Calculated properties

- TiRh2 [Cmmm, orthorhombic]: DFT (PBEsol) frequency of the lowest Γ-point optical mode (negative values denote imaginary frequencies) 105.9 cm-1
- PtCu3 [R-3m, rhombohedral]: DFT (r2SCAN) frequency of the lowest Γ-point optical mode (negative values denote imaginary frequencies) 66.39 cm-1
- InGa2Al3As4Sb2 [Cm, monoclinic], [100] axis strained uniaxially by -3%: PET-OMAD-S (machine-learned potential) frequency of the lowest Γ-point optical mode (negative values denote imaginary frequencies) 37.14 cm-1
- HfCrSi2C4 [P3m1, trigonal]: DFT (r2SCAN) frequency of the lowest Γ-point optical mode (negative values denote imaginary frequencies) 53.74 cm-1
- InGa3P4 [R3m, rhombohedral]: DFT (r2SCAN) frequency of the lowest Γ-point optical mode (negative values denote imaginary frequencies) 54.39 cm-1, mean electronic dielectric constant ε∞ 9.540, zero-frequency electronic refractive index (directional average) 3.089
- Hf3Rh6Zn2Ga [Immm, orthorhombic], under an applied pressure of 10 GPa: DFT (r2SCAN) frequency of the lowest Γ-point optical mode (negative values denote imaginary frequencies) 91.23 cm-1
- InAl3Sb4 [P3m1, trigonal], (11-20)-plane biaxial strain: +1%: PBE0 frequency of the lowest Γ-point optical mode (negative values denote imaginary frequencies) 36.52 cm-1
- cubic BaFeO3 [Pm-3m], -1.2% biaxial strain in the (111) plane: hybrid DFT (HSE06) frequency of the lowest Γ-point optical mode (negative values denote imaginary frequencies) 156.5 cm-1
- Hf5Cd [P4/mmm], +2% uniaxial strain along [100]: SevenNet-l3i5 (machine-learned potential) frequency of the lowest Γ-point optical mode (negative values denote imaginary frequencies) 39.47 cm-1
- Ti3Sn [Pm-3m, cubic]: DFT (PBEsol) frequency of the lowest Γ-point optical mode (negative values denote imaginary frequencies) 165.1 cm-1
- CsRb2I3 [P-3m1, trigonal]: DFT (r2SCAN) frequency of the lowest Γ-point optical mode (negative values denote imaginary frequencies) 36.29 cm-1
- WMoPt2 [Pmmm]: optB88-vdW frequency of the lowest Γ-point optical mode (negative values denote imaginary frequencies) 90.08 cm-1